Calculated properties

formula, space group, system, theory, remark, result
PtAl2, Fm-3m, "interstitial N, another low site, N next to 4 Al, host Pt displaced off the lattice sites, 0.94 Å from the nearest ideal Pt site", RPBE on rescaled r2SCAN geometries, "not checked against measurements; the lowest interstitial has a host atom off its site, which may take a high barrier to reach", "relative energy (above r2SCAN's most stable site, which has N next to 4 Al, host Pt displaced off the lattice sites; without zero-point energy) 0.05 eV"
Ti, #194, "He interstitial, additional low-lying site, He in 4-fold Ti coordination, offset by 1.65 Å from the nearest unrelaxed Ti position", r2SCAN, not checked against measurements, "relative energy (above r2SCAN's most stable site, which has He next to 3 Ti; without zero-point energy) 0.20 eV"